Simulation summary

| Compound | Space group | System | Method | Remark | Result | experiment |
|---|---|---|---|---|---|---|
| PtTiZrHfS$_{8}$ | P2/m, monoclinic | - | GFN1-xTB (tight binding) | doubtful | average electron effective mass 3.51 m0 | - |
| ordered In$_{0.4}$Al$_{0.6}$N | C2, monoclinic | (1 0 0)-oriented surface, film 14.6 angstroms in thickness | AM05 | - | IP 3.87 eV | - |
| InZn$_{2}$Sr | R3m, rhombohedral | $\mathrm{Va_{Zn}}^{×}$ (6-fold site), 32-atom supercell, referenced to the pure elements | PET-OMat-S (machine-learned potential) | - | energy of formation 0.77 eV | - |
| Ir$_{12}$VHf$_{3}$ | P4/mmm, tetragonal | - | DFT-r2SCAN | - | electronic density of states near the Fermi level (within about 0.4 eV) 0.612 states/eV per atom | - |
| In3GaAlAsSb4 | #6 | - | DFT-r2SCAN | - | mass per unit volume 5.286 g/cm3; mean distance to the closest neighbouring atom 2.672 Å; lattice constant c 18.39 Å; β angle of the conventional unit cell 97.97 deg; average distance d$_{avg}$ from In to the 4 nearest atoms 2.795 Å; average distance d$_{avg}$ from Ga to the 4 nearest atoms 2.656 Å | - |
| tetragonal In$_{2}$GaAlTe$_{4}$ | I$\bar{4}$2m | (100) face, 8.3-Å-thick slab | DFT-r2SCAN | - | E$_{surf}$ 0.16 J m-2 | - |
| Zn$_{2}$AgY$_{3}$ | P4/mmm, tetragonal | - | PET-OMAD-S (machine-learned potential) | - | bulk modulus 62 GPa | - |
| HgS | Pmn2$_{1}$, orthorhombic | (1 0 0)-oriented surface, film 9.6 angstroms in thickness | DFT-HSE06 | - | calculated energy band gap 1.01 eV | bulk HgS (hexagonal, P3121): band gap 2.0 eV (300 K) |
| Al$_{4}$Cu$_{2}$Ni$_{3}$Pt | P3m1, trigonal | - | HSEsol | - | electronic density of states near the Fermi level (within about 0.4 eV) 0.357 states/eV per atom | - |
| Ni$_{4}$PdPt | F$\bar{4}$3m, cubic | $\mathrm{Va_{Pd}}^{×}$, 24-atom supercell, referenced to the pure elements | DFT-HSE06 | doubtful: it includes the strain energy of another functional's geometry | energy of formation -0.58 eV | - |
| GaIn$_{3}$P$_{2}$As$_{2}$ | P$\bar{4}$m2, tetragonal | $\mathrm{Cd_{In}}$ (site 3 of 3), 1 of 12 replaced | DFT-r2SCAN | - | unit-cell edge length a 4.138 Å; lattice constant c 23.90 Å; doped-site bond distance d$_{avg}$, averaged over the 4 nearest neighbours 2.594 Å; volume change per atom -0.183 % | - |
| AlZn$_{2}$MgCa | I$\bar{4}$m2, tetragonal | - | DFT-PBEsol | - | formation enthalpy -0.21 eV atom⁻¹ | - |
| AuRhNb | I4mm, tetragonal | $\mathrm{Rh_{Au}}^{×}$, cell size N$_{atoms}$ = 27 | DFT-r2SCAN | - | electronic density of states near the Fermi level (within about 0.4 eV) 0.545 states/eV per atom | - |
| Ga$_{4}$V$_{2}$Hf | I4/mmm, tetragonal | $\mathrm{Va_{Hf}}^{×}$, 28-atom supercell, referenced to the pure elements | MACE-MPA-0 (machine-learned potential) | - | energy of formation 1.56 eV | - |
| SnAl$_{5}$Sr$_{5}$ | P$\bar{6}$m2, hexagonal | $\mathrm{Pb_{Al}}$ (3-fold site), 1 of 20 replaced | DFT-r2SCAN | - | unit-cell edge length a 5.833 Å; lattice constant c 10.85 Å; doped-site bond distance d$_{avg}$, averaged over the 3 nearest neighbours 2.906 Å; volume change per atom 0.584 % | - |
| Co$_{2}$RhFe$_{3}$ | P4/mmm, tetragonal | (1 1 0)-oriented surface, film 8.1 angstroms in thickness | DFT-HSE06 | - | electron work function 4.68 eV | - |